PW91 predicts that Cd2SnSe3 (#139) (+2.4% (100) biaxial strain, out-of-plane dimension fixed) has a computed VBM–CBM gap of 0.00 eV.

HSEsol gives ZnCaO2 (#166) (at a pressure of 12 GPa) a computed VBM–CBM gap of 4.99 eV.